First-principles data

HSE predicts that monoclinic La5Y3O12 (Pm, #6) has a computed electronic band gap E_g with SOC included of 4.94 eV, a density ρ of 6.11 g/cm³ and an E_hull (compound itself excluded from the hull) of 35 meV per atom.
r²SCAN gives Ta5Ge3 (I4/mcm) a V/N of 16.5 Å³ per atom.
r²SCAN predicts that a neutral vacant iron site (Va_Fe) in cubic FeNiAl2 (Fm-3m, #225) (Fe-rich) has a ΔE_f of 0.00 eV.
r²SCAN gives CuV3O9 (C2/c) a V/N of 14.6 Å³ per atom.
r²SCAN gives tetragonal LiMgAl2 (I4/mmm, #139) a formation energy per atom of -0.07 eV per atom.
r2SCAN, at 300 K with vibrations gives tetragonal Mn3TiN4 (P4/mmm, #123) a mean atomic volume at room temperature (r²SCAN, lattice vibrations included) of 9.49 Å³ per atom.
r²SCAN gives BiV3O9 (C2221) an electron polaron level below the CBM of 1.58 eV, a stabilization energy due to electron self-trapping of 0.67 eV and a V-site electron polaron level below the conduction band edge of 1.58 eV.
r²SCAN gives a (10-1)-oriented monoclinic ZnBeSi2N4 surface (Pc, #7) a specific surface energy of 2.29 J m⁻².
DD-RSH-CAM with spin-orbit coupling gives ScGaO3 (P63cm) an offset of the lowest direct gap above the band gap calculated with DD-RSH-CAM of 0.14 eV.
r²SCAN predicts that trigonal LiAuGa2O4 (P-3m1, #164) has a density ρ of 8.14 g/cm³, an E_hull (compound itself excluded from the hull) of 44 meV per atom and a cohesion energy of 4.51 eV per atom.
r2SCAN+rVV10 gives monoclinic ordered Ba0.2Sr0.8O (C2/m, #12) a formation energy per atom of -2.98 eV per atom.
r²SCAN gives orthorhombic HfVB4 (Immm, #71) a bulk modulus of 250 GPa.
r²SCAN predicts that orthorhombic Nb2BN (Cmcm, #63) has a shear elastic modulus of 188 GPa and a Young's modulus of 467 GPa.
r²SCAN gives HfGa2-type TiAl2 a shear elastic modulus of 90 GPa and a Young's modulus of 215 GPa.
r²SCAN predicts that tetragonal Nb6BiTe (P4mm, #99) has a computed E_gap of 0.00 eV.
r2SCAN+U+rVV10 predicts that hexagonal Li2Ni4O5 (P6_3mc, #186) has a bulk modulus of 139 GPa.
r2SCAN+U predicts that orthorhombic manganese monouranate (Imma, #74) has a shear elastic modulus of 54 GPa and a Young's modulus of 135 GPa.
r²SCAN predicts that tetragonal Rb2CaCdF6 (P4/mcc, #124) has a bulk modulus of 56 GPa.
r²SCAN predicts that a (310)-oriented tetragonal NaLi4Mg4Zn5BeAl5Te20 surface (I-4, #82) (remark: may be polar) has a specific surface energy of 0.41 J m⁻².
r²SCAN gives a (001)-oriented monoclinic CoCu4Ge surface (P2_1/m, #11) (spin-unpolarized) a specific surface energy of 1.55 J m⁻².
r²SCAN gives In5Se (C2/m) a formation energy per atom of -0.17 eV per atom.
r2SCAN+D4 predicts that orthorhombic Nb2S (Cmcm, #63) has a formation energy per atom of -0.81 eV per atom.
r2SCAN+rVV10 predicts that orthorhombic CsAlTiO4 (Pna2_1, #33) has a stabilization energy due to electron self-trapping of 1.08 eV, an electron polaron level below the CBM of 2.36 eV and a Ti-site electron polaron level below the conduction band edge of 2.36 eV.
r2SCAN+rVV10, averaged at 300 K gives TlGa(SO4)2F2 (P21/c) an average hole effective mass of 3.12 mₑ.